r²SCAN+rVV10 predicts that the reaction Si-H* + SiH(NMe2)3 → Si-SiH(NMe2)2* + HNMe2 (ligand exchange on a hydrogen-ended surface) on Si(111):H (one H per top-layer Si) (simulation cell of area 1.15 nm²) has a length of the new Si-Si bond in the product of 2.36 Å. HSE06 gives an O atom (bonded to 2 Si at 1.63 to 1.64 Å with an angle of 150°; 0.0 Å from the defect's centre; 4.2 Å into the amorphous SiO2 from the interface) at an O dangling bond (backed by one Si) (charge 0; spin moment 1 μB; 4.2 Å into the amorphous SiO2 from the interface) in a stack of SiO2 on Si(111) (remark: one small model of the interface; atoms move off their sites; the defect has rebonded away from its first site) a ground-state intrinsic atomic orbital (IAO) charge on the oxygen atom of -0.92 e. r2SCAN predicts that Sb-doped MgZnO2 (Pmc2₁) with 3.12% of the Zn sites replaced by Sb (6.6×10²⁰ cm⁻³) (ordered (non-random) alloy, ordered array of neutral dopants, undoped-host r2SCAN cell, site point group Cs, SOC off) (remark: not checked against measurements; another form is close in energy, and other methods may prefer it) has a VBM energy of the doped crystal relative to the pristine VBM, after alignment at the host cores of -0.016 eV, a valence-band-edge spectral weight after doping of 94 %, a Sb contribution to the valence band maximum of 0.0 %, a ΔEC on doping (host-core aligned) of 0.225 eV, a spectral weight retained by the conduction band edge of 80 % and a Sb share of the CB edge of 6.4 %. PBEsol gives the band of the Al-N stretch of NH2 bonded to Al (2 modes per cell) at the reacting site after the step N-H* + Hf(NMe2)4 → N-Hf(NMe2)3* + HNMe2 on AlN(10-10) passivated with one NH2 group on every outermost Al and one H atom on every outermost N (simulation cell of 0.9 nm²) (remark: not checked against measurements; the product may have lower forms; rough, from few k-points) an absolute IR intensity A per cell (E ∥ surface, both directions summed) of 8.3 km/mol. r²SCAN with semicore states gives an O atom (bonded to 1 In and 2 Ga at 1.84 to 2.13 Å) in a-InGaO (In:Ga = 2:1) (quenched sample no. 6, free of defects) (remark: such values missed their lab check; a learned potential made the glass) a ¹⁷O quadrupolar coupling constant C_Q of 5.87 MHz. r²SCAN ΔSCF on r²SCAN+rVV10 geometries gives a C atom (in C6H17N2Si; bonded to 3 H and Si) of reacted SiMe2(NMe2)2 (split into C6H17N2Si (on N and Si) and H (on N)) on clean β-Si3N4(0001) slab (adsorbate coverage of 0.67 per nm²) (remark: not checked against measurements; the surface is metastable, as it has a lower form; other products may be lower) a C 1s binding energy shift relative to C bonded to 3 H and one Si in gas-phase SiMe2(NMe2)2 of 0.37 eV, an initial-state C 1s CLS (ref.: C bonded to 3 H and Si in gas-phase BDMADMS) of 1.59 eV and a final-state (FS) component of the C 1s core-electron binding energy shift from C coordinated by 3 H and one Si in gas-phase bis(dimethylamino)dimethylsilane (BDMADMS) of -1.22 eV. LAK on r²SCAN geometries predicts that an O atom (bonded to 2 In, 1 Ga and 1 Zn; 2.88 Å from the defect) at an O vacancy with one H 2.3 Å away (charge -1; as H on metal; the missing O was bonded to 2 In and 2 Ga; the metals nearest to the vacant site are In at 1.8 Å, Ga at 2.2 Å, In at 2.4 Å, Ga at 2.4 Å and In at 2.8 Å) in amorphous InGaZnO_x (In/Ga/Zn molar ratio 3/2/1) (remark: such values missed their lab check; a learned potential made the glass; metals trap two of the electrons, and in HSE06 such forms are almost never as stable as charge +1) has a ¹⁷O quadrupolar coupling constant C_Q of 2.44 MHz. r²SCAN+rVV10 predicts that the reaction O-H* + O-Sn(NMe2)3* → (O)2Sn(NMe2)2* + HNMe2 (later ligand exchange; following O-H* + Sn(NMe2)4 → O-Sn(NMe2)3* + HNMe2; the grafted Sn is bonded to one O of the surface) on α-cristobalite SiO2(101) with a single-silanol surface concentration of 4.9 × 10¹⁴ cm⁻² (simulation cell of area 1.63 nm²) (remark: the saddle covers only a later part of the step) has a ΔZPE‡ of 0.07 eV. binary-encounter-Bethe (BEB) theory on Hartree-Fock orbitals with an ωB97M-V threshold predicts that gaseous ZnCl2(NHMe2) (name: dichloro(dimethylamine)zinc) (remark: not checked against measurements) has a total cross section for ionization by electron impact at 12 eV of 0.498 Å². r²SCAN+rVV10 gives the etch step *RuO3 + *Cl → RuO3Cl(g) (the Ru is an adatom, and takes Cl from the terrace) on Ru(10-10) bearing 1.1 terrace Cl per nm² (cell area 0.92 nm²) (remark: not checked against measurements; r2SCAN+rVV10's magnetism here may be an artefact; the open-shell product is less sure) an energy change of reaction through to fully separated products of 8.29 eV. r2SCAN predicts that diffusion of interstitial Be in indium phosphide (InP) (path: the lowest for long-range travel, charge +2) (remark: a rival form or path lies close; this method missed its lab check) has a pressure derivative of the migration barrier, dE_m/dP of -1.7 Å3, a biaxial strain sensitivity of the activation energy for migration, (001) plane, tension positive, signed minimum over orientations of 5 meV/%, a dE_m/dε for in-plane biaxial strain, (001) plane (ε > 0 in tension, max. over orientations) of 11 meV/%, a minimum strain derivative of the migration barrier over orientations, uniaxial stress along [110] (tensile strain positive) of -24 meV/% and an upper limit over orientations of the slope of hopping barrier versus tensile strain, uniaxial loading along [110] of 35 meV/%. r²SCAN + T-matrix and Boltzmann transport gives interstitial Al in zinc-blende InAs (space group F-43m) (charge +3, no free-carrier scattering, 1e20 defects/cm³) (remark: this method missed its lab check on dopants that give free carriers; the defect's scattering is probably a little low; the host's gap nearly or wholly closes in this functional) a lattice thermal conductivity (LTC) at T = 200 K of 19.3 W m-1 K-1, a lattice thermal conductivity (LTC) at T = 400 K of 10.4 W m-1 K-1 and a lattice thermal conductivity (LTC) at T = 600 K of 7.09 W m-1 K-1. ωB97M-V//r²SCAN+rVV10 predicts that F2 on the Si0.5Ge0.5(100) surface bearing OH on Si and H on Ge of every dimer in the alternate-side configuration (coverage 0.82 per nm², reacted: split into 2 × F (on Si), 1 F-F bond opened) (remark: not checked against measurements; one random arrangement of the alloy) has a reaction energy for chemisorption from the gas, with reaction at the surface (negative = exothermic) of -8.33 eV. r2SCAN gives an O vacancy with added NH near the interface of amorphous HfO2 on amorphous SiO2 (z = 0.3 Å into amorphous HfO2, with z = 0 at interface 1) (remark: one site in one model; includes a wider rearrangement of the stack; not checked against measurements) an energy gained on binding a free NH radical with the Fermi level at the bottom of the amorphous HfO2 conduction band of 7.51 eV. r²SCAN+rVV10//rev-vdW-DF2 predicts that *SiFI3 → *SiFI2 + *I on the Co/Si-terminated CoSi2(110) facet (remark: not checked against measurements) has a reaction energy for separately adsorbed reactants and products of -1.71 eV. optB88-vdW//rev-vdW-DF2 gives decomposition of adsorbed Hf(NH2)F3 to adsorbed HfF3 and adsorbed NH2 on Hf/N-terminated HfN(100) (remark: this method puts whole depositions too far uphill) a reaction energy for separately adsorbed reactants and products of 0.85 eV. r2SCAN predicts that the Mg_{Cu} defect in cuprite (copper(I) oxide) (overall spin moment 1 μB when the defect charge is 0, 0 μB when it is -1, metastable arrangement when it is 0) (remark: one charge would lose its carrier to a band; from an extrapolated curve; such barriers missed their lab check, and real ones can be far lower) has a classical barrier for hole capture at charge state -1 (configuration-coordinate diagram) of 1.78 eV. HSE06 on r²SCAN geometries predicts that a Zn atom (bonded to 4 O; 3.92 Å from the defect) at an O vacancy (charge +2; the missing O was bonded to 1 Ga and 3 Zn; nearest metals Ga at 1.8 Å, Zn at 2.0 Å, Zn at 2.3 Å, Zn at 2.5 Å and Ga at 2.9 Å) in amorphous InGaZnO_x (In/Ga/Zn molar ratio 1/1/4) (remark: such values missed their lab check; a learned potential made the glass; the sign means little, as η is near 1) has a zinc-67 quadrupolar coupling C_Q of -11.1 MHz. RPBE predicts that Al_Mo at the coincidence interface of tetragonal MoSi2(110) with 3C-SiC(111) terminated by Si (1 solute per 0.71 nm², 4:9 surface unit cell match, twist angle 0.1°, SiC strain -2% and -2.3%) (remark: the same calculation in r2SCAN missed its lab check; an idealized interface, with no sites tried inside the SiC; includes a transfer of charge that parted faces wouldn't have) has a Rice-Wang change in work of separation per solute atom, solute on the SiC fracture surface (negative if embrittling) of -1.18 eV. r²SCAN + T-matrix and Boltzmann transport predicts that the B_{i} defect in germanium (Ge) (q = -1, without phonon-carrier scattering) (remark: this method missed its lab check on dopants that give free carriers; rough, as its electronic state depends on the k-points) has a defect concentration for a 10% reduction in lattice thermal conductivity at room temperature of 5.2e+18 per cm³ and a defect concentration for a 50% reduction in lattice thermal conductivity at room temperature of 8.4e+19 per cm³. PBE0-D3(BJ)//ωB97X-D3(BJ) predicts that the gas-phase ligand exchange Sc(Me-amd)3 + BH3 → ScH(Me-amd)2 + BH2N(C(CH3)(NCH3))(CH3) (Me-amd: N,N'-dimethylacetamidinate) (remark: not checked against measurements; a lower saddle may exist) has a relative enthalpy ΔH of the singlet TS in step 2 of 2 at 298 K (separated reactants as zero) of 2.5 kJ/mol. r²SCAN+rVV10 gives rock salt Al0.75Sc0.25N with Mg on 8.33% of the cation sites and Si on 8.33% of the cation sites (stress-free, one quasi-random Al28Sc12Si4Mg4N48 cell) an average Bader charge of Al of 2.53 e, an average Bader charge of Sc of 1.89 e, an average Bader charge of Mg of 1.71 e, an average Bader charge of Si of 3.08 e and an average Bader charge of N of -2.35 e. rev-vdW-DF2//r²SCAN+rVV10 predicts that HNMe2 adsorbed on hydroxylated monoclinic ZrO2(001), with 7.5 bridging OH per nm² (coverage 0.93 × 10¹⁴ cm⁻², molecular state) (remark: not checked against measurements) has an adsorption energy (negative if bound) of -0.97 eV. harmonic transition-state theory on optB88-vdW//rev-vdW-DF2 predicts that the reaction ScBr* → Sc* + Br* on Sc/Si-terminated ScSi(010) (axes c < a < b) (remark: the same calculation in rev-vdW-DF2 missed its lab check on barriers) has a log₁₀ of the forward rate constant kf (s⁻¹) at 200 °C of 6.4, a log₁₀ of the forward rate constant kf (s⁻¹) at 300 °C of 7.5, a log₁₀ of the forward rate constant kf (s⁻¹) at 400 °C of 8.2 and a log10 of the reverse rate constant in s⁻¹ at 300 °C, per site at unit coverages of 11.5.